* NaIn5S8 (R-3m): r2SCAN+rVV10 G 24 GPa, E 65 GPa